formula & symmetry & system & functional & result \\
\hline
ordered In0.5Ga0.5As0.5Sb0.5 & P3m1, #156 & [0001], [1-100] shear strain component = +4.5% & PBEsol & energy relative to the unstrained cell 3.946 meV/atom; shear stress 0.995 GPa \\
Ga4Al2P3As3 & P3m1 & +1% uniaxial strain along [11-20], other dimensions held & GFN1-xTB (tight binding) & energy relative to the unstrained cell 0.754 meV/atom; uniaxial stress, positive in tension 1.079 GPa \\
ordered Sn1.5Ge0.5SiN4 & Pm, #6 & (100)-plane biaxial strain: +0.75% & PET-OMAD-S+D3(BJ) (machine-learned potential) & energy relative to the unstrained cell 1.274 meV/atom; mean in-plane stress, positive in tension 2.069 GPa \\
Ba2TiSnO6 & P4/mmm, #123 & uniaxial strain ∥ [001]: +2% & PET-MAD-S 1.6 (machine-learned potential) & energy relative to the unstrained cell 4.002 meV/atom; uniaxial stress, positive in tension 4.614 GPa \\